| Compound | Space group | observed | Theory | Remark | Formation energy [eV per atom] |
|---|---|---|---|---|---|
| zinc diarsenide (ZnAs2) | No. 164 | ZnAs2 (P21/c): formation enthalpy -41.8 kJ/mol, or -0.144 eV/atom (single crystal, 298.15 K) | LDA+SOC | doubtful: it includes the strain energy of another functional's geometry | 0.1 |
| WGaAl2 | I4/mmm | - | r2SCAN meta-GGA | - | -0.1 |
| PtCu2Al | No. 216 | - | DFT-LDA | doubtful: it includes the strain energy of another functional's geometry | -0.4 |
| SnPb2Se3 | No. 164 | - | DFT (PBEsol) | - | -0.5 |
| ScGaN2 | No. 31 | - | PET-OMAD-S (machine-learned potential) | - | -1.1 |
| In4NP2Bi | No. 25 | - | N12 | - | 0.1 |
| Cd5HgSe6 | P31m | - | PET-OMat-S (machine-learned potential) | - | -0.6 |
| CsKAuBi | No. 40 | - | DFT (PBEsol) | - | -0.4 |
| Cd2Hg2Se3Te | No. 160 | - | DFT (PBEsol) | - | -0.3 |
| W4Cu | I4/m | - | DFT-LDA | doubtful: it includes the strain energy of another functional's geometry | 0.3 |
| WMo2 | No. 69 | - | r2SCAN meta-GGA | - | 0.0 |
| CoCuAl2 | No. 123 | - | r2SCAN meta-GGA | - | -0.4 |